Calculated properties

[HSE06] Cs3KZn2F9 (P-3m1): max abs(m) in Zn atomic spheres = 0.12 μ_B, max abs(m) in F atomic spheres = 0.11 μ_B